First-principles data

crystal & symmetry & method & N(E$_{F}$) including spin-orbit coupling [per eV per atom] \\
\hline
Gd$_{2}$AgHg & Fm$\bar{3}$m, No. 225 & r2SCAN meta-GGA & 0.75 \\
La$_{2}$CoIr$_{3}$As$_{4}$ & P$\bar{4}$m2, No. 115 & r2SCAN meta-GGA & 0.44 \\
MoCr$_{2}$PtN & P4/mmm, No. 123 & r2SCAN meta-GGA & 0.60 \\
TlH$_{8}$Te$_{2}$ & C2/m, No. 12 & r²SCAN+rVV10 & 0.18 \\